First-principles data

Be4TeO3 (P-43m) by DFT (PBEsol) -> compression modulus 130 GPa